According to transition-state theory on HSE06-D3(BJ)//r²SCAN+rVV10, the reaction [C2H5O]* + MoOCl4 → Cl* + [C2H5O]MoOCl3 at a full inhibitor layer of ethanol (bound by EtOH + OH* → C2H5O* + H2O; 5.4 per nm²), less one molecule per cell, on amorphous Al2O3 surface bearing 7.2 OH groups per nm² (1.11 nm² periodic slab, gas held at 10 Pa) (remark: not checked against measurements; an unconfirmed saddle; in the adsorbed product the ligand only bridges to the surface; one patch of a glass that a learned potential made; the slab has a lower form; with estimated vibrations) has a base-10 logarithm of the per-site net rate in s⁻¹ at 250 °C, assuming no competing reactions of 1.9, a base-10 logarithm of the per-site net rate in s⁻¹ at 400 °C, assuming no competing reactions of 1.6 and a base-10 logarithm of the per-site net rate in s⁻¹ at 550 °C, assuming no competing reactions of 1.3.